First-principles data

| formula | symmetry | case | method | surface formation energy [J/m2] |
|---|---|---|---|---|
| Ti2CoAl3 | P4/mmm | (102) surface | r²SCAN | 2.0 |